Calculated properties

Compound	System	Theory	Remark	C_Q(⁶⁷Zn) [MHz]
InGaZnO4 (amorphous)	Zn atom (bonded to 4 O; 2.72 Å from the defect) at an O vacancy holding one H (charge -1; as H on metal; the missing O was bonded to 1 In, 1 Ga and 1 Zn; nearest metals Ga at 1.8 Å, Zn at 2.1 Å, In at 2.6 Å, Zn at 2.7 Å and Zn at 3.3 Å)	HSE06 on r2SCAN geometries	such values missed their lab check; a learned potential made the glass; it may ionize in a larger cell; metals trap two of the electrons, and in HSE06 such forms are almost never as stable as charge +1; includes a lasting rearrangement of the glass; the sign means little, as η is near 1	-19.9